Within r²SCAN+rVV10, the reaction Ru(tmm)(CO)3 → Ru(tmm)(CO)2* + CO (Ru(tmm)(CO)3 = tricarbonyl(trimethylenemethane)ruthenium) at a full inhibitor layer of pivalic acid (bound by tBuCOOH + OH* → C5H9O2* + H2O; 2.8 per nm²) on amorphous SiO2 with 4.1 OH per nm² (1.45 nm² cell) (remark: not checked against measurements; one patch of a glass that a learned potential made; the slab has a lower form) is found to have a saddle-point energy relative to the isolated reactants of 1.99 eV, a ΔE‡ (from the adsorbed state) of 2.62 eV, a change in transition-state energy on inhibition, inhibited minus uninhibited, most favourable site on each surface of 0.95 eV, a reaction energy from the separated reactants to the adsorbed products of 1.75 eV and an E(separated products) − E(separated reactants) of 1.69 eV.